formula & space group & theory & result & lab value \\
\hline
Tl2InTi15O12Te6 & P4/mmm & r²SCAN & density ρ 5.94 g cm⁻³; decomposition energy ΔEd (compound minus competing phases) 44 meV/atom; crystal binding energy relative to isolated atoms 5.51 eV atom⁻¹; density of states at the Fermi level 0.52 per eV per atom & - \\
Ta5VS4 (tantalum vanadium sulfide) & Aem2 & r²SCAN & density ρ 10.14 g cm⁻³; crystal binding energy relative to isolated atoms 6.48 eV atom⁻¹ & - \\
Mo9S26 & Cm & r²SCAN+rVV10 & density ρ 3.46 g cm⁻³; decomposition energy ΔEd (compound minus competing phases) 34 meV/atom; crystal binding energy relative to isolated atoms 4.54 eV atom⁻¹ & - \\
Hg4Ti6Ta4O25 (mercury titanium tantalum oxide) & P-1 & r²SCAN+U & density ρ 7.44 g cm⁻³; decomposition energy ΔEd (compound minus competing phases) 41 meV/atom & - \\
K2PdC2 & P-3m1 & r²SCAN & density ρ 2.91 g cm⁻³; decomposition energy ΔEd (compound minus competing phases) -25 meV/atom; crystal binding energy relative to isolated atoms 4.27 eV atom⁻¹ & - \\
TiTa8N (titanium tantalum nitride) & P4/nmm & r²SCAN & density ρ 15.16 g cm⁻³; decomposition energy ΔEd (compound minus competing phases) 59 meV/atom; crystal binding energy relative to isolated atoms 7.65 eV atom⁻¹; density of states at the Fermi level 0.96 per eV per atom & - \\
cadmium silicon phosphide chalcopyrite & - & r²SCAN & density ρ 3.97 g cm⁻³; decomposition energy ΔEd (compound minus competing phases) -114 meV/atom; crystal binding energy relative to isolated atoms 3.42 eV atom⁻¹ & density = 4 g/cm³ (chalcopyrite) \\
CsY3In2Se6 (cesium yttrium indium selenide) & P-1 & r²SCAN+rVV10 & density ρ 4.91 g cm⁻³; crystal binding energy relative to isolated atoms 4.63 eV atom⁻¹ & - \\